First-principles data

Formula & Space group & Theory & Result \\
\hline
ZnAu$_{14}$Pt & #38 & r2SCAN & states at Fermi level with spin-orbit coupling 0.22 per eV per atom \\
Eu$_{2}$O$_{2}$Cl & #164 & r2SCAN & volume 19.1 Å³/atom \\